Computed values

Hf2S10SnZr2 [C2/m], isolated sheet, 1-layer / LDA / ionisation energy: 6.55 eV
CsPbTlBr6 [P312], (11-20) surface, 15.1 Å film / r²SCAN / ionisation energy: 6.92 eV
HgTe3Zn2(100) [I-4m2], thickness t = 4.4 Å / GGA-PBEsol / ionisation energy: 5.11 eV
C2CoLa(110) [Amm2], thickness t = 11.8 Å / BEEF-vdW / ionisation energy: 3.29 eV